According to GFN1-xTB (tight binding), trigonal Mo2W2S5Se3 (space group P3m1, trigonal) ((0001) in-plane biaxial strain of +3.6%) (remark: doubtful: it relaxed to a cell whose proportions differ from the given one's by over 8%) has a computed minimum direct band gap of 0.447 eV.
At the PET-OMat-S (machine-learned potential) level, monoclinic Cd6SSe2Te3 (space group C2/m, monoclinic) shows a lowest Γ-point phonon frequency excluding acoustic modes (imaginary reported as negative) of -39.75 cm^-1.